Calculated properties

[vdW-DF2] GaBN2 in P-4m2: calculated band gap = 3.6 eV
[DFT (LDA)] YAuZn4 in F-43m: volume = 15 Å³ per atom
[TM] Ta4GaGeC2 in P-6m2, on the lattice of V4GaGeC2: density of states within about 0.2 eV of the Fermi level = 0.290 states/eV per atom
[SevenNet-0 (machine-learned potential)] TbCuC2 in Amm2: bulk modulus = 120 GPa